First-principles data

InN₃ScY (space group I4mm), +3% biaxial strain in the (110) plane by GGA-PBE → strain component in the direction normal to (110) -2.073 %
SnGe3 (space group P-4m2), -1% biaxial strain in the (110) plane by GGA-PBEsol → strain component in the direction normal to (110) 0.867 %
Ba₂Hf₃O₉Pb (space group P4/mmm), +0.75% biaxial strain in the (110) plane by GGA-PBE → strain component in the direction normal to (110) -0.509 %
AsIn₂P (space group P4̄m2), +0.8% biaxial strain in the (110) plane by GGA-PBEsol → strain component in the direction normal to (110) -0.884 %
Al₂Au (space group I4/mcm), +0.75% biaxial strain in the (110) plane by GGA-PBEsol → strain component in the direction normal to (110) -0.909 %
PbVO3 (space group P4mm), +0.8% biaxial strain in the (110) plane by r²SCAN → strain component in the direction normal to (110) -0.283 %
AgI₂In (space group I4/mcm), +1% biaxial strain in the (110) plane by r²SCAN → strain component in the direction normal to (110) -0.840 %
GeO₄Zr (space group I4̄m2), +1.5% biaxial strain in the (110) plane by r²SCAN → strain component in the direction normal to (110) -1.655 %
Pt₂Si (space group I4/mmm), +3.6% biaxial strain in the (110) plane by GGA-PBEsol → strain component in the direction normal to (110) -1.865 %
CdHg₂Mg₂Te₅ (space group I4̄m2), -1.5% biaxial strain in the (110) plane by LDA → strain component in the direction normal to (110) 2.023 %
Ge₃LaRh (space group I4mm), +1.2% biaxial strain in the (110) plane by r²SCAN → strain component in the direction normal to (110) -0.955 %
Ga₂Mn₃N₂V₃ (space group P4̄m2), -1.5% biaxial strain in the (110) plane by GGA-PBE → strain component in the direction normal to (110) 1.387 %